Ni7Te6O18Cl2 (R-3); r2SCAN+U; bulk modulus 55 GPa
In2PdBa3 (Pnma); r2SCAN; volume 38.7 Å³/atom
CaGeO3 wollastonite (P-1); HSE06; net moment 0.00 μB/atom
strontium manganese diphosphate (SrMnP2O7) (P21/c); PBEsol+DMFT at 600 K; magnetic ions' share of the states at the poorer edge of that gap 18 %